HSE06 ΔSCF on r2SCAN+rVV10 geometries predicts that a surface Zn atom (bonded to 3 O, and to N of the adsorbate; 1.5 Å below the adsorbate-free surface's top heavy atom) beside intact adsorbed Hf(NMe2)4 on bare a-InGaZnO4 (coverage 0.86 × 10¹⁴ cm⁻²) (remark: its lab check passed, but had no case like this; one small patch, and a learned potential made the glass; partly dissociated, with a bond stretched by over 18%) has a Zn 2p3/2 chemical shift referenced to the substrate's own Zn 2p3/2 line of 0.31 eV.